Computed values

Compound  Theory  Remark  Separation work [J/m^2]
cubic GaSb(110) covered by B2 HoRh(110)  r2SCAN+rVV10  this method failed a lab check: work of separation  2.18